| crystal | system | functional | remark | Ca segregation energy relative to the film centre, negative when favourable [eV per Ca] |
|---|---|---|---|---|
| a free-standing (001) film of 6 cation layers cut from polar orthorhombic (Pca21) ZrO2 | polar axis c, 1×2 cell, with 2 × (OH⁻ added on the positive face and H⁺ added on the negative face), doped with 1 Ca for Zr and 1 O vacancy per 53 Å² cell, dopants in the outermost cation layer at the polarization's negative face | r2SCAN on r2SCAN+rVV10 geometries | the same calculation in r2SCAN+rVV10 missed its lab check; includes a lasting rearrangement of the host; includes a rearrangement of a face with the dopants in the middle | -0.701 |